DFT results

LDA run on CoPd4Zn (P4/mmm), at 3 GPa finished: electronic density of states near the Fermi level (within about 0.2 eV) = 0.744 states/eV per atom, spin polarisation of the electronic states near the Fermi level = -50.84 %, maximum atom-resolved spin moment = 1.982 μB, spin-orbit-induced magnetic anisotropy energy (positive for an easy axis) = -0.061 meV/atom, magnetocrystalline anisotropy constant K (K > 0 for an easy axis) = -0.752 MJ/m³, orbital magnetic moment μ_L of the most magnetic species = 0.075 μB
LDA run on NiAs-type ScTe (P6₃/mmc), -0.8% strain applied along the [112̄0] axis (remark: doubtful) finished: mean carrier speed at the Fermi energy = 2.818 10⁵ m/s
r2SCAN+rVV10 run on C14H24Si2 (C2/m) (remark: doubtful) finished: electron effective mass = 2.30 mₑ
vdW-DF2 run on WNb₃Se₈ (P6̄m2) finished: electronic density of states near the Fermi level (within about 0.4 eV) = 0.631 states/eV per atom